DFT results

compound & space group & case & method & remark & result \\
\hline
CdMgSSe & P3m1 & +1.5% biaxial strain in the (0001) plane & PBEsol & - & energy relative to the unstrained cell 2.914 meV/atom; mean in-plane stress, positive in tension 1.242 GPa \\
thortveitite-type cadmium pyrovanadate & - & (001) in-plane biaxial strain of -3.6% & PBEsol & - & energy relative to the unstrained cell 9.784 meV/atom; mean in-plane stress, positive in tension -2.929 GPa \\
Cd$_{2}$Zn$_{2}$SeTe$_{3}$ & R3m, #160 & (0001) in-plane biaxial strain of -2.4% & MACE-MPA-0 (machine-learned potential) & - & energy relative to the unstrained cell 9.405 meV/atom; mean in-plane stress, positive in tension -2.054 GPa \\
Os$_{3}$LaSi$_{2}$ & P6/mmm, #191 & uniaxial [11$\bar{2}$0] strain of +2%, laterally clamped & PET-OMat-S (machine-learned potential) & - & energy relative to the unstrained cell 5.753 meV/atom; uniaxial stress, positive in tension 5.247 GPa \\
Sc$_{6}$YN$_{7}$ & C2/m, #12 & (010) in-plane biaxial strain of +2%, no out-of-plane cell relaxation & TPSS & - & energy relative to the unstrained cell 12.53 meV/atom; mean in-plane stress, positive in tension 9.115 GPa \\
tungsten trioxide & Pm$\bar{3}$m, #221 & -0.5% strain applied along the [110] axis & PET-OMAD-S (machine-learned potential) & - & energy relative to the unstrained cell 0.242 meV/atom; uniaxial stress, positive in tension -1.112 GPa \\
Bi$_{4}$Sb$_{2}$Te$_{9}$ & C2/m, #12 & (001) in-plane biaxial strain of +4.5% & PET-OMat-S+D3(BJ) (machine-learned potential) & - & energy relative to the unstrained cell 19.33 meV/atom; mean in-plane stress, positive in tension 1.912 GPa \\
MoWO$_{6}$ & Pm, #6 & +0.75% [100]/[010] shear strain & rev-vdW-DF2 & - & energy relative to the unstrained cell 0.160 meV/atom; shear stress 0.545 GPa \\
CaAgGaSb2 & P3m1 & +1% biaxial strain in the (10-10) plane, other dimensions held & SevenNet-0 (machine-learned potential) & - & energy relative to the unstrained cell 1.310 meV/atom; mean in-plane stress, positive in tension 0.733 GPa \\
Ti$_{2}$ZrBa$_{3}$O$_{9}$ & Pmm2, #25 & -1.6% strain applied along the [010] axis & PBEsol & - & energy relative to the unstrained cell 2.850 meV/atom; uniaxial stress, positive in tension -4.110 GPa \\
GaIn$_{2}$NAs$_{2}$ & Imm2, #44 & (010) in-plane biaxial strain of +0.8% & PET-OMat-S (machine-learned potential) & - & energy relative to the unstrained cell 1.019 meV/atom; mean in-plane stress, positive in tension 0.914 GPa \\
MgO & Fm-3m & +2.4% biaxial strain in the (001) plane, other dimensions held & SCAN & - & energy relative to the unstrained cell 11.66 meV/atom; mean in-plane stress, positive in tension 8.289 GPa \\
Nb2PtPdSi2 & Pmn21 & +2% biaxial strain in the (001) plane & PET-OMat-S (machine-learned potential) & - & energy relative to the unstrained cell 12.41 meV/atom; mean in-plane stress, positive in tension 6.279 GPa \\
HfNb3N4 & P-6m2 & -2.25% biaxial strain in the (10-10) plane & PET-OMAD-S (machine-learned potential) & - & energy relative to the unstrained cell 18.11 meV/atom; mean in-plane stress, positive in tension -12.42 GPa \\
Ge$_{9}$Si & R3m, #160 & (0001) in-plane biaxial strain of +2.4%, no out-of-plane cell relaxation & PET-OMAD-S (machine-learned potential) & - & energy relative to the unstrained cell 12.71 meV/atom; mean in-plane stress, positive in tension 3.516 GPa \\
tetragonal lead titanate & - & +1.6% strain applied along the [001] axis & PBE & - & energy relative to the unstrained cell 0.122 meV/atom; uniaxial stress, positive in tension 0.468 GPa \\
HfTiN2 & P4/mmm & +1.5% biaxial strain in the (001) plane & LAK & doubtful & energy relative to the unstrained cell 8.536 meV/atom \\
Hf$_{3}$P$_{2}$S$_{3}$ & P$\bar{6}$2m, #189 & (0001) in-plane biaxial strain of -0.5% & MACE-MPA-0 (machine-learned potential) & - & energy relative to the unstrained cell 0.858 meV/atom; mean in-plane stress, positive in tension -1.459 GPa \\
Ni$_{3}$Co$_{3}$Fe$_{2}$ & Pmmm, #47 & -1.2% strain applied along the [100] axis & PET-OMat-S (machine-learned potential) & - & energy relative to the unstrained cell 0.546 meV/atom; uniaxial stress, positive in tension -1.330 GPa \\
VLiF$_{4}$ & I4$_{1}$md, #109 & (100) in-plane biaxial strain of +3.6% & SevenNet-l3i5 (machine-learned potential) & - & energy relative to the unstrained cell 11.03 meV/atom; mean in-plane stress, positive in tension 3.915 GPa \\
Sn$_{4}$GeSi$_{7}$ & Pm, #6 & (001) in-plane biaxial strain of -3%, no out-of-plane cell relaxation & PET-OMAD-S (machine-learned potential) & - & energy relative to the unstrained cell 23.11 meV/atom; mean in-plane stress, positive in tension -5.388 GPa \\
wurtzite aluminum antimonide & - & (0001) in-plane biaxial strain of +1.5% & PBE+D3(BJ) & - & energy relative to the unstrained cell 4.860 meV/atom; mean in-plane stress, positive in tension 1.734 GPa \\
In$_{8}$Te$_{3}$Se$_{3}$S$_{2}$ & Pm, #6 & (001) in-plane biaxial strain of +2% & PBE+D3(BJ) & - & energy relative to the unstrained cell 4.633 meV/atom; mean in-plane stress, positive in tension 1.171 GPa \\
delafossite copper tantalum nitride & - & (0001) in-plane biaxial strain of +2.4%, no out-of-plane cell relaxation & PBEsol & - & energy relative to the unstrained cell 18.17 meV/atom; mean in-plane stress, positive in tension 10.23 GPa \\